Simulation summary

[DFT (r2SCAN)] KNOF2 [Pnma, No. 62]: atomic volume = 15.7 Å3/atom
[DFT (r2SCAN)] Rb3Au2 [P4/mbm, No. 127]: atomic volume = 40.3 Å3/atom